{"formula": "Ba3NTe(11-21) surface", "sg": "P6_3/mmc", "xc": "r²SCAN", "surface energy per unit area [J m-2]": 0.1}
{"formula": "CoO6Sr2Ta(11-3) surface", "sg": "Cm", "xc": "r²SCAN", "surface energy per unit area [J m-2]": 1.2}
{"formula": "Bi2Na6O(111) surface", "sg": "C2/c", "xc": "r2SCAN+rVV10", "surface energy per unit area [J m-2]": 0.4}
{"formula": "RhTe2", "sg": "Pa-3", "case": "(201) surface", "xc": "r2SCAN+rVV10", "surface energy per unit area [J m-2]": 0.8}
{"formula": "orthorhombic IrO3Sr(121) surface", "xc": "r²SCAN", "surface energy per unit area [J m-2]": 1.3}
{"formula": "Co5Ge(01-11) surface", "sg": "P-3m1", "xc": "r²SCAN", "surface energy per unit area [J m-2]": 2.1}
{"formula": "Ba2O(11-20) surface", "sg": "P-3m1", "xc": "r2SCAN+rVV10", "surface energy per unit area [J m-2]": 0.3}
{"formula": "O8PbSn3(201) surface", "sg": "P2/m", "xc": "r2SCAN+rVV10", "surface energy per unit area [J m-2]": 1.4}
{"formula": "Cs2MgSn(110) surface", "sg": "Cmcm", "xc": "r²SCAN", "surface energy per unit area [J m-2]": 0.1}
{"formula": "Bi12Ir4Li(100) surface", "sg": "Im-3", "xc": "r2SCAN+rVV10", "surface energy per unit area [J m-2]": 0.9}
{"formula": "δ-uranium trioxide(100) surface", "xc": "r²SCAN", "surface energy per unit area [J m-2]": 0.5}
{"formula": "Ga2SSe(11-2) surface", "sg": "C2/c", "xc": "r²SCAN", "remark": "perhaps lowered by a distortion", "surface energy per unit area [J m-2]": 0.1}
{"formula": "Ga2La2Pd3(112) surface", "sg": "Cmcm", "xc": "r²SCAN", "surface energy per unit area [J m-2]": 0.9}
{"formula": "CsDyS2(10-12) surface", "sg": "P6_3/mmc", "xc": "r2SCAN+rVV10", "surface energy per unit area [J m-2]": 0.6}
{"formula": "CdF4Zn(001) surface", "sg": "I4_1/a", "xc": "r²SCAN", "surface energy per unit area [J m-2]": 0.6}
{"formula": "AlFeMn2Zr2(010) surface", "sg": "Cmcm", "xc": "r²SCAN", "surface energy per unit area [J m-2]": 2.0}
{"formula": "C6Ta7(001) surface", "sg": "I4/mmm", "xc": "r²SCAN", "surface energy per unit area [J m-2]": 1.8}
{"formula": "CuN8S5Zr8(0001) surface", "sg": "P3m1", "xc": "r²SCAN", "surface energy per unit area [J m-2]": 0.8}
{"formula": "CsS3W(021) surface", "sg": "C2/m", "xc": "r2SCAN+rVV10", "remark": "perhaps lowered by a distortion", "surface energy per unit area [J m-2]": 0.2}
{"formula": "sodium yttrium orthosilicate (NaYSiO4)", "sg": "Pnma", "case": "(010)-oriented surface", "xc": "r²SCAN", "surface energy per unit area [J m-2]": 1.0}
{"formula": "B6Mo3Ni20(100) surface", "sg": "Fm-3m", "case": "no spin", "xc": "PBEsol", "surface energy per unit area [J m-2]": 3.0}
{"formula": "Ba3ClF5Hf2KO5Rb(001) surface", "sg": "P4/nmm", "xc": "r2SCAN+rVV10", "surface energy per unit area [J m-2]": 0.2}
{"formula": "HfKN4Ti2(001) surface", "sg": "P2_1/m", "xc": "r²SCAN", "surface energy per unit area [J m-2]": 0.5}
{"formula": "Sc3Fe5Co", "sg": "P-3m1", "case": "(10-13) surface", "xc": "r²SCAN", "surface energy per unit area [J m-2]": 2.2}
{"formula": "CeTe2I2", "sg": "C2/m", "case": "(101) surface", "xc": "r2SCAN+rVV10", "remark": "perhaps lowered by a distortion", "surface energy per unit area [J m-2]": 0.2}
{"formula": "Tl3CdICl4", "sg": "C2/m", "case": "(10-1) surface", "xc": "r2SCAN+rVV10", "surface energy per unit area [J m-2]": 0.2}
{"formula": "Ni6Ge2Si", "sg": "P-62m", "case": "(20-21) surface, no spin", "xc": "r²SCAN", "surface energy per unit area [J m-2]": 1.9}
{"formula": "BiCsO2(4-1-32) surface", "sg": "R-3", "xc": "r2SCAN+rVV10", "surface energy per unit area [J m-2]": 0.3}
{"formula": "GeLu2O5(10-1) surface", "sg": "C2/c", "xc": "r²SCAN", "surface energy per unit area [J m-2]": 1.1}
{"formula": "AgSbSnTe3(11-20) surface", "sg": "P3m1", "xc": "r²SCAN", "surface energy per unit area [J m-2]": 0.3}
{"formula": "BiO6ScSr2(001) surface", "sg": "P2_1/c", "xc": "r²SCAN", "surface energy per unit area [J m-2]": 1.1}
{"formula": "TiTa4N5", "sg": "R-3m", "case": "(10-14) surface", "xc": "r²SCAN", "surface energy per unit area [J m-2]": 2.6}